RPBE ΔSCF on r2SCAN+rVV10 geometries predicts that a surface Ta atom (bonded to 5 N, and to O of the adsorbate; 0.6 Å below the adsorbate-free surface's top heavy atom) beside intact adsorbed SiMe3(OMe) on distorted cubic TaN(100) without adsorbates (coverage 0.65 per nm²) (remark: its lab check passed, but had no case like this; the thin slab distorts; the surface is metastable, as it has a lower form; the slab is probably too thin, so it may be 0.4 eV off; its calibration, in a metal, may not carry over; at best metastable, as a reacted form is lower) has a BE(Ta 4f7/2) relative to the Fermi edge with single-line experimental calibration of 23.91 eV.

r2SCAN ΔSCF on r2SCAN+rVV10 geometries predicts that a surface Ta atom (bonded to 10 Ta, and to 2 C of the adsorbate; 0.1 Å above the adsorbate-free surface's top heavy atom) beside reacted GaMe3 (split into CH3Ga (on Ta) and 2 × CH3 (on Ta)) on pristine Ta(110) (coverage 0.81 per nm²) (remark: its lab check passed, but had no case like this; other products may be lower) has a BE(Ta 4f7/2) relative to the Fermi edge with single-line experimental calibration of 22.13 eV, a binding energy offset of the tantalum 4f7/2 photoemission peak from the substrate's own peak of 0.57 eV, an initial-state contribution to the Ta 4f7/2 core-level shift relative to the substrate peak of 0.64 eV and a ΔBE_final(Ta 4f7/2) vs. substrate peak of -0.07 eV.